| Compound | Symmetry | Case | Theory | Remark | Result |
|---|---|---|---|---|---|
| scotlandite (PbSO3) | - | sheared by +1.2% between the [010] and [100] axes | HSE06@PBE | - | calculated band gap 4.36 eV |
| B2PN | Pm | - | HSE06 hybrid DFT | doubtful: it includes the strain energy of another functional's geometry | energy relative to the Amm2 order 7.928 meV/atom |
| Y5LiIn4 | P4/mmm | - | MN15-L | - | density of states within about 0.2 eV of the Fermi level 0.721 states/eV per atom |
| SrPbGeSe4 | Ama2 | +3.6% shear strain between [100] and [010] | rMGGAC | - | calculated smallest direct gap 2.312 eV |
| Ti4TaC5 | I4/m | P = 10 GPa | DFT (PBEsol) | - | density of states within about 0.2 eV of the Fermi level 0.220 states/eV per atom |
| Rh2CoPtAl4 | R-3m | - | r2SCAN meta-GGA | - | density of states within about 0.2 eV of the Fermi level 0.216 states/eV per atom; spin polarisation near the Fermi level 35.36 %; largest spin moment on one atom 1.335 μB |
| Sc4TiCd5 | P4/mmm | (110) biaxial strain, ε = -0.5% | DFT (PBEsol) | - | strain normal to the (110) plane 0.301 % |
| Co3Ru | P-6m2 | - | WC | - | density of states within about 0.2 eV of the Fermi level 0.999 states/eV per atom; mean Fermi velocity 3.460 10⁵ m/s; spin polarisation near the Fermi level -19.77 %; largest spin moment on one atom 1.600 μB |
| MgMnFe2N | P4/mmm | - | MACE-MPA-0 (machine-learned potential) | - | volume 11.5 Å³/atom |
| Ni2Pd2Au3In2 | P-1 | ordered, space group P-1, 57% unlike pairs | DFT (PBEsol) | - | density of states within about 0.4 eV of the Fermi level 0.514 states/eV per atom; energy relative to the Cm order -4.034 meV/atom |
| CuInI4 | C2/m | P = 4 GPa | HSE06 hybrid DFT | - | calculated smallest direct gap 0.624 eV |
| SnZn2SeS2 | C2/m | lattice parameters set to SnNi2SeS2 values | r2SCAN meta-GGA | - | density of states within about 0.4 eV of the Fermi level 0.131 states/eV per atom |